| formula | symmetry | case | method | result |
|---|---|---|---|---|
| CrMoGe2S2 | P2/m, no. 10 | (001) biaxial strain, ε = +1.5% | GGA-PBEsol | longest S bond length in the first coordination shell 2.326 angstrom; strain along the (001) plane normal -1.689 % |
| Mg4S3Te | Pm, no. 6 | under uniaxial strain of +0.75% in the [010] direction | r2SCAN meta-GGA | longest S bond length in the first coordination shell 2.493 angstrom; strain averaged over the two transverse directions -0.281 % |
| Cd6Mg2S3Se5 | Cm, no. 8 | (001) biaxial strain, ε = +1% | r2SCAN meta-GGA | longest S bond length in the first coordination shell 2.586 angstrom; strain along the (001) plane normal -1.166 % |
| WNbS4 | Cm, no. 8 | (100) biaxial strain, ε = +1.2% | PBE+D3(BJ) | longest S bond length in the first coordination shell 2.477 angstrom; strain along the (100) plane normal -0.353 % |
| W2MoReS8 | Pmm2 | +1.5% biaxial strain in the (010) plane | PBE+D3(BJ) | longest S bond length in the first coordination shell 2.443 angstrom |
| WOS | Cmmm, no. 65 | under uniaxial strain of +2% in the [100] direction | GGA-PBEsol | longest S bond length in the first coordination shell 2.369 angstrom; strain averaged over the two transverse directions -0.423 % |
| NbInO2S2 | P21, no. 4 | (001) biaxial strain, ε = +1.6% | GGA-PBEsol | longest S bond length in the first coordination shell 3.230 angstrom; strain along the (001) plane normal -0.805 % |
| orthorhombic silver sulfate | - | (100) biaxial strain, ε = -1% | r2SCAN meta-GGA | longest S bond length in the first coordination shell 1.484 angstrom; strain along the (100) plane normal 1.585 % |
| MoW3S8 | Imm2, no. 44 | - | PBE+D3(BJ) | longest S bond length in the first coordination shell 2.407 angstrom |
| MoW3S3Se5 | Cm, no. 8 | (100) biaxial strain, ε = -0.8% | PBE+D3(BJ) | longest S bond length in the first coordination shell 2.413 angstrom; strain along the (100) plane normal 0.304 % |
| Pb5SSe4 | Immm, no. 71 | under uniaxial strain of +1.2% in the [001] direction | r2SCAN meta-GGA | longest S bond length in the first coordination shell 3.070 angstrom; strain averaged over the two transverse directions -0.374 % |
| lanarkite (Pb2SO5) | - | (001) biaxial strain, ε = +2% | r2SCAN meta-GGA | longest S bond length in the first coordination shell 1.489 angstrom; strain along the (001) plane normal -1.491 % |
| PtPd3Se4S4 | P-1, no. 2 | (001) biaxial strain, ε = -1.5% | GGA-PBEsol | longest S bond length in the first coordination shell 2.329 angstrom; strain along the (001) plane normal 4.920 % |
| SnHfS4 | Cmmm, no. 65 | (001) biaxial strain, ε = +0.75% | GGA-PBEsol | longest S bond length in the first coordination shell 2.659 angstrom; strain along the (001) plane normal -0.586 % |
| Mg3Se2S | Cmc21 | +1.5% biaxial strain in the (010) plane | GGA-PBEsol | longest S bond length in the first coordination shell 2.470 angstrom; strain along the (010) plane normal -1.659 % |
| AlPS4 | I222 | +2.4% biaxial strain in the (001) plane | r2SCAN+D3(BJ) | longest S bond length in the first coordination shell 2.266 angstrom; strain along the (001) plane normal -2.938 % |
| Rb2GeS3 | C2/m, no. 12 | (100) biaxial strain, ε = +1% | GGA-PBE | longest S bond length in the first coordination shell 2.323 angstrom; strain along the (100) plane normal -0.450 % |
| W3TaS2Se6 | Pm, no. 6 | under uniaxial strain of -1.5% in the [001] direction | PBE+D3(BJ) | longest S bond length in the first coordination shell 2.424 angstrom; strain averaged over the two transverse directions 0.067 % |
| FeVS2F2 | Pmm2, no. 25 | at 8 GPa | rev-vdW-DF2 | longest S bond length in the first coordination shell 2.298 angstrom; relative volume change -13.09 % |
| anhydrite II (calcium sulfate) | - | under uniaxial strain of +0.8% in the [100] direction | r2SCAN meta-GGA | longest S bond length in the first coordination shell 1.476 angstrom; strain averaged over the two transverse directions -0.106 % |
| Ge4STe3 | Pm | +4.5% biaxial strain in the (010) plane | r2SCAN+rVV10 | longest S bond length in the first coordination shell 2.525 angstrom; strain along the (010) plane normal -1.815 % |
| Mo2SSe3 | Imm2, no. 44 | (010) biaxial strain, ε = +2% | r2SCAN+D3(BJ) | longest S bond length in the first coordination shell 2.433 angstrom |
| tungsten sulfoselenide (WSeS) | Cm, no. 8 | (001) biaxial strain, ε = +2% | PBE+D3(BJ) | longest S bond length in the first coordination shell 2.423 angstrom; strain along the (001) plane normal -1.058 % |
| MnCs2S2 | Ibam, no. 72 | under uniaxial strain of -2% in the [001] direction | GGA-PBE | longest S bond length in the first coordination shell 2.445 angstrom; strain averaged over the two transverse directions 0.635 % |